DFT results

Q: What does RPBE give for a Mo-vacancy complex in Au (gold) (space group Fm-3m) (at the lowest point of the migration energy curve)?
A: The local moment on the solute is 2.3 μB and the change in the total moment from the defect is 3.5 μB.